Computed values

Within HSE06 ΔSCF on r²SCAN+rVV10 geometries, a Ga atom (in C2H7GaN; bonded to N and C, and to 2 O of the surface) of the adsorbed product of the step O-GaEt2* + NH3 → O-GaEt(NH2)* + C2H6 (earlier: GaEt3 binds at O-H and loses Et as C2H6) on α-cristobalite SiO₂(101) surface with 4.9 single silanol groups per nm² (coverage 0.61 × 10¹⁴ cm⁻²) (remark: its lab check passed, but had no case like this; its calibration, in a metal, may not carry over; the product may have lower forms) is found to have a core-level Ga 2p3/2 binding energy (from the vacuum level of the adsorbate-free surface, calibrated to one measured line) of 1123.60 eV.
The (W_Hf + Lu_Hf) complex in monoclinic hafnium(IV) oxide (P2₁/c) (charge 0, spin 1/2, about C1 symmetry, nucleus: O with 1 W at 1.92 Å, 1 Hf at 2.10 Å and 1 Lu at 2.32 Å, 1.92 Å from the atom with the most spin) was studied in r²SCAN on HSE06 geometries, where its quadrupole coupling eQVzz/h of ¹⁷O equals -2.81 MHz and its net spin on the atom (in its Voronoi cell) equals 0.039 electrons.